DFT results

Calculations on InZrF₇ [P2₁, no. 4] with r²SCAN+rVV10, averaged at 300 K yield a mean hole mass of 41.31 mₑ.
With r²SCAN+rVV10, averaged at 300 K, we obtain for AlSbO₄ [R32, no. 155] (remark: or more) a mean hole mass of 50.00 mₑ.
Calculations on TlBiF8 [Cmmm] with r²SCAN, averaged at 300 K yield a mean hole mass of 5.42 mₑ.
With r²SCAN, averaged at 300 K, we obtain for ZnIn₂O₂Cl₄ [C2/m, no. 12] a mean hole mass of 1.75 mₑ.